First-principles data

Crystal, Symmetry, Case, Functional, Remark, Formation energy [eV per atom]
Ga7P3Sb4, R3m, -, PET-OMat-S (machine-learned potential), -, -0.19
Hf₃TaC₄, "Pm3̄m, cubic", -, MACE-MPA-0 (machine-learned potential), -, -0.95
Dy2Co12P7, P-6, -, GGA-PBE, -, -0.81
PbGeSi₂O₈, "P3m1, trigonal", -, GGA-PBE, -, -1.80
AgHf2Sb3, P-4m2, -, GGA-PBEsol, -, -0.38
Au2Se3, Fdd2, -, GGA-PBE, -, 0.11
chromic iodide, -, sheet, SevenNet-0 (machine-learned potential), -, -0.61
La₂NiAlO₆, "R3̄, rhombohedral", -, GGA-PBEsol, doubtful: it includes the strain energy of another functional's geometry, -2.74